[HSE] tetragonal NbKO3, (110) biaxial strain, ε = -1%: computed electronic band gap = 2.96 eV